hybrid DFT (HSE06) run on monoclinic Ga₂AuPt₃Mg₄ [C2] finished: atomic volume = 17.8 Å³/atom
GFN1-xTB (tight binding) run on rhombohedral Al₄NAs₂P [R3m] finished: bulk modulus B = 72 GPa